Calculated properties

formula & symmetry & case & measured & theory & remark & result \\
\hline
Y₂O₃ in its bulk form & Ia-3 & etch reaction 1/2 Y2O3(s) + 3 HCl(g) + CO(g) → YCl3(CO)(g) + 1.5 H2O(g) & - & HSE06-D3(BJ)//r2SCAN+rVV10 & only r2SCAN+rVV10 has a lab check's verdict & ΔE_rxn per atom removed (overall reaction) 0.61 eV \\
gaseous IrMeF⁻ & - & singlet, rearranged, anion of: fluoro(methyl)iridium & - & ωB97X-D3(BJ) & a ground state's spin is unsure & Hirshfeld charge of the iridium atom -0.18 e; Hirshfeld charge of the fluorine atom -0.44 e \\
HfCl₄/Mo(110), clean surface & - & coverage 0.89 per nm², intact & - & rev-vdW-DF2 & - & d_min(Hf_ads-Mo_surf) 2.73 Å \\
alpha-Al2O3 & R-3c & C on O's site, charge -1, 1 unpaired electron, no free-carrier scattering, 1e20 defects/cm³, averaged over directions & - & r2SCAN + T-matrix and Boltzmann transport & this method missed its lab check on dopants that give free carriers; the defect's scattering is probably a little low; leaves out scattering by the defect's spin or reorientation & lattice contribution to thermal conductivity at room temperature including boundary scattering with Lb = 20 nm 12.3 W/mK; lattice contribution to thermal conductivity at room temperature including boundary scattering with Lb = 100 nm 20.7 W/mK; lattice contribution to thermal conductivity at room temperature including boundary scattering with Lb = 1000 nm 30.9 W/mK \\
Si₀.₅Ge₀.₅(100)-(2×1) with the dangling bond of every dimer atom saturated by one H & - & Cl atom (in Cl3Ge; bonded to Ge; one of 3 alike) of reacted GeCl4 (split into Cl3Ge (on Ge) and Cl (on Si)), coverage 0.82 per nm² & - & PBEsol ΔSCF on r2SCAN+rVV10 geometries & its lab check passed, but had no case like this; one random arrangement of the alloy; other products may be lower & Cl 2p3/2 binding energy (referenced to the vacuum level of the adsorbate-free surface, calibrated to one measured line) 203.57 eV \\
amorphous SiO2 with 4.1 OH per nm² & - & reaction C3H9Si* + H2 → C3H10Si + H* at a full inhibitor layer of hexamethyldisilazane (bound by SiMe3(NHSiMe3) + H* → SiC3H9* + SiC3H11N; 2.8 per nm²), 1.45 nm² cell & - & r2SCAN+rVV10 & one patch of a glass that a learned potential made; the slab has a lower form & Bader partial charge on the reacting O atom in the transition-state structure -1.55 e; Bader partial charge on the reacting Si atom in the transition-state structure 2.95 e \\
amorphous InGaZnO₄ & - & Zn atom (bonded to 4 O; 2.57 Å from the defect) at interstitial H (charge -1; as a hydroxyl; nearest metals Zn at 2.3 Å, Zn at 2.5 Å, Zn at 2.6 Å, In at 2.7 Å and Ga at 3.3 Å) & - & HSE06 on r2SCAN geometries & such values missed their lab check; a learned potential made the glass; it may ionize in a larger cell; metals trap two of the electrons, and in HSE06 such forms are almost never as stable as charge +1 & ⁶⁷Zn NQCC (C_Q) -18.7 MHz \\
PbTe & Fm-3m & cleavage on the (110) plane, with a stepped cut in a cell of 6.54 × 9.24 Å & - & DFT (r2SCAN) & not checked against measurements & relaxed cleavage energy (sum over both faces, most stable structure found in r2SCAN) 0.592 J/m^2 \\
gas-phase dissociation GaMe2(NMe2)⁺ → GaMe(NMe2) + CH3⁺ & - & - & - & ωB97M-V//ωB97X-D3(BJ) & not checked against measurements & reaction energy for dissociation at 0 K 5.62 eV \\
diamond cubic elemental silicon & Fd3̄m & Tiᵢ center, in its lowest form at each charge & - & DD-r2SCAN & - & charge-state +1 relaxation volume, Fermi level pinned to the valence band edge 9.0 Å³; Ω_rel for q = +1 with EF at the conduction-band minimum 6.3 Å³; change in formation energy per unit tensile biaxial strain in the (001) plane for charge state +1 with the Fermi level at the valence band maximum -70 meV/%; strain derivative of the defect formation energy under uniaxial tension along [110], charge state +1, Fermi level at the VBM -33 meV/% \\
amorphous InGaZnO_x (In/Ga/Zn molar ratio 1/4/1) & - & In atom (with a share of the trapped electrons; neighbours O at 2.03, 2.21, 2.52 and 2.55 Å; nearest metal Ga at 2.59 Å; 2.82 Å from the defect) at an O vacancy holding one H (charge -1; as H on metal; the missing O was bonded to 3 Ga; nearest metals Ga at 1.8 Å, Ga at 2.0 Å, Ga at 2.3 Å, In at 2.8 Å and Ga at 2.9 Å) & - & LAK ΔSCF on r2SCAN geometries & not checked against measurements; a learned potential made the glass; metals trap two of the electrons, and in HSE06 such forms are almost never as stable as charge +1; includes a lasting rearrangement of the glass; without the cell's charged background, about 0.2 eV higher per unit of positive charge & In 3d core-level shift (CLS) from the mean In binding energy in the pristine film 0.12 eV \\
[PtCl(OH)₅]²⁻ dissolved in water & - & octahedral, singlet & - & B3LYP-D4/C-PCM with no outer waters & - & Pt–Cl bond length 2.386 Å; minimum Pt–OH bond distance 2.008 Å; maximum Pt–OH bond distance 2.030 Å \\
Al(CH₂CHCH₂)I₂ adsorbed on the Al/Ni-terminated NiAl(110) surface & - & - & - & rev-vdW-DF2 & this method missed its lab check; a bond is so stretched that an adsorbate may be little more than its pieces; some starts fell apart, so it may be short-lived & adsorbate binding energy (negative = attractive) -2.32 eV; ΔEf [Al(s), CH₄(g), HI(g), H₂(g) reference] -0.85 eV \\
clean MgO(100) slab & - & surface O atom (bonded to H and 5 Mg; donating 2 H bonds to O; 0.1 Å above the adsorbate-free surface's top heavy atom) beside reacted acetic acid (split into C2H3O2 (on Mg) and H (on O)), coverage 0.71 per nm² & - & PBEsol ΔSCF on r2SCAN+rVV10 geometries & other products may be lower & O 1s binding energy (referenced to the vacuum level of the adsorbate-free surface, calibrated to one measured line) 536.23 eV; O 1s CLS relative to the substrate component 2.19 eV \\
gallium mononitride & F4̄3m & interstitial Na atom at an intrinsic stacking fault (ISF) on (111), charge +1 & - & DFT (r2SCAN) & not checked against measurements & minimum segregation energy over sites in the planar fault, for the side of the polar fault on which the defect has the lower energy, negative if bound to the fault -0.843 eV \\
gas-phase dissociative ionization e⁻ + MoCpCl(CO)3 → MoCpCl(CO)2⁺ + CO + 2 e⁻ & - & - & - & ωB97M-V//ωB97X-D3(BJ) & not checked against measurements; far from the other functionals & 0 K thermochemical threshold energy 8.17 eV \\
metallic silver & Fm3̄m & Oᵢ migration, under 1 bar of O2, as if the solution stayed dilute and no compound formed & - & r2SCAN + harmonic transition-state theory & this method missed its lab check on diffusivities & log10 P (permeability in atoms/m/s, T = 100 °C) 10.0; log10 P (permeability in atoms/m/s, T = 400 °C) 13.6; log10 P (permeability in atoms/m/s, T = 800 °C) 15.4 \\
a 3-layer stack of BN in Ab Ca Ac stacking & - & sites lettered from the bottom, anions in capitals & - & rev-vdW-DF2 & not checked against measurements & Ev vs. top-surface vacuum level -6.038 eV; conduction band minimum relative to the top vacuum level -1.701 eV \\
polar orthorhombic (Pca21) ZrO2 with Ga on 6.25% of the cation sites and Nb on 6.25% of the cation sites & - & stress-free, one quasi-random Zr28Ga2Nb2O64 cell, single domain, axis 1 the long one and 3 along the polarization as counted from fluorite & - & DFT (LDA) & not checked against measurements & second-order elastic constant C11 363 GPa; second-order elastic constant C22 376 GPa; second-order elastic constant C33 375 GPa; second-order elastic constant C23 129 GPa; second-order elastic constant C13 114 GPa; second-order elastic constant C12 145 GPa \\
amorphous Si₃N₄ surface with 4.3 NH₂ nm⁻² and 4.3 NH nm⁻² & - & reaction NH2* + CF3C2H4SH → C3H4F3S* + NH3, 1.16 nm² cell, gas at 10 Pa & - & transition-state theory on optB88-vdW//r2SCAN+rVV10 & not checked against measurements; its edge-sharing tetrahedra may be unusually reactive; one patch of a glass that a learned potential made; the slab has a lower form & EA (Arrhenius) for volatile product desorption at 250 °C 0.45 eV; log10 of the first-order rate constant for desorption of the gaseous product in s⁻¹ at 250 °C 10.4 \\
amorphous InGaZnO_x (In/Ga/Zn molar ratio 2/1/2) & - & Zn atom (bonded to 4 O; 3.27 Å from the defect) at interstitial H (charge -1; as H on metal; nearest metals Zn at 1.6 Å, Zn at 1.7 Å, Ga at 2.8 Å, Zn at 3.3 Å and Ga at 3.3 Å) & - & LAK on r2SCAN geometries & such values missed their lab check; a learned potential made the glass; usually not the lowest form at this charge & ⁶⁷Zn NQCC (C_Q) 26.0 MHz \\
B-substituted wurtzite Al₀.₇₅Sc₀.₂₅N (8.33% cation-site substitution) & - & (0001) film at +3% biaxial strain, one quasi-random Al32Sc12B4N48 cell & - & r2SCAN+rVV10 & the same calculation in HSE06 missed its lab check & calculated bandgap energy (counting any defect levels) 2.25 eV \\
an N dangling bond (backed by two Si) near the interface of Si3N4 on the polar faces of Al0.25Ga0.75N & - & 2.4 Å into the amorphous Si3N4 from interface 2, the N face, (000-1), of Al0.25Ga0.75N against Si3N4, total charge 0, reaction: N• + H2 → N-H + H & - & RPBE & one path at one site in one model; an end point may not be fully relaxed; the end differs between HSE06 and r2SCAN; not checked against measurements & energy of the final state with respect to the neutral dangling bond plus free H₂ 0.90 eV \\
dissociation of RhO(acac)* into Rh(acac)* and O* on Rh(111) & - & acac: acetylacetonate & - & r2SCAN+rVV10//rev-vdW-DF2 & the same calculation in rev-vdW-DF2 missed its lab check; the slab's lower magnetic state isn't used & activation energy from the adsorbed reactant 0.54 eV \\
amorphous InGaZnO_x (In/Ga/Zn molar ratio 3/2/1) & - & 15 O atoms (those within 4 Å of the defect) at an O vacancy holding two H (charge 0; as two H on metals; the missing O was bonded to 2 In and 1 Zn; nearest metals In at 2.0 Å, Zn at 2.3 Å, In at 2.4 Å, Ga at 2.8 Å and Ga at 3.4 Å) & - & DFT (r2SCAN) & not checked against measurements; a learned potential made the glass & site-averaged initial-state O 1s CLBE shift relative to the same sites without the defect 0.14 eV \\
subsurface interstitial O under the Ni-terminated δ-Ni2Si(100) surface & - & axes b < a < c, the most weakly bound atom of an adsorbed layer of 9.6 O atoms/nm² (5 per cell), with the others left on the surface, most stable site up to 2.15 Å deep & - & rev-vdW-DF2 & this method missed its lab check on pure metals; a host atom moved far off its site; metastable, as a structure with a displaced host atom lies lower; reference state: metastable, as a structure with another adatom moved lies lower & energy relative to the O adatom 0.62 eV \\
the gas-phase reaction InBr3(NMe3) → InBr3 + NMe3 & - & - & - & a collision-limit estimate on ωB97M(2)//PBE0-D3(BJ) & not checked against measurements & log10 of an upper bound on the high-pressure rate constant in s⁻¹ at 200 °C 2.6; log10 of an upper bound on the high-pressure rate constant in s⁻¹ at 300 °C 5.4; log10 of an upper bound on the high-pressure rate constant in s⁻¹ at 400 °C 7.4 \\
TiN (100), bare & - & RuO4 adsorbed on a full inhibitor layer of thiophene (bound by thiophene → C4H3S* + ½ H2; 3.9 per nm²), 1.78 nm² cell & - & optB88-vdW//r2SCAN+rVV10 & not checked against measurements; its electronic state is in doubt & molecular adsorption energy (negative if bound) -3.61 eV \\
monoclinic (P21/c) Hf0.5Zr0.5O2 & - & clamped to the polar phase's (011) plane at +2% biaxial strain, in its own lowest orientation, one quasi-random Hf16Zr16O64 cell & - & r2SCAN+rVV10 & - & effective coordination number of Hf 6.7; d_mean(Hf), bond length 2.126 Å; effective coordination number of Zr 6.7; d_mean(Zr), bond length 2.137 Å; effective coordination number of O 3.4; d_mean(O), bond length 2.127 Å \\
(101̄1)-oriented dipalladium silicide surface & P6̄2m & outer planes as cut: Pd/Pd/Pd/Pd at depths of 0.0/0.5/0.8/1.1 Å & Pd2Si (P-62m): work function 5.1 eV (approximate mid-value of reported values) & optB88-vdW//rev-vdW-DF2 & not checked against measurements & workfunction 4.79 eV \\
gas-phase reaction Be(OEt)2 → Be(OEt) + OEt & - & - & - & PBE0-D3(BJ) & not checked against measurements & reaction enthalpy for bond cleavage at 298 K 482.5 kJ mol⁻¹; reaction entropy ΔSr (298 K, 1 bar) 179 J/(mol K) \\
amorphous InGaZnO_x (In/Ga/Zn molar ratio 2/2/1) & - & Ga atom (bonded to 4 O; 2.80 Å from the defect) at interstitial H (charge -1; as a hydroxyl; nearest metals In at 2.6 Å, In at 2.6 Å, In at 2.7 Å, Ga at 2.8 Å and In at 2.8 Å) & - & DFT (r2SCAN) & not checked against measurements; a learned potential made the glass; it may ionize in a larger cell; metals trap two of the electrons, and in HSE06 such forms are almost never as stable as charge +1; without the cell's charged background, about 0.2 eV higher per unit of positive charge; with the core hole its sign may differ & initial-state Ga 1s binding energy relative to the average for gallium in the defect-free film 0.29 eV; Ga 1s binding energy shift in the initial-state approximation, relative to the same atom without the defect -0.17 eV \\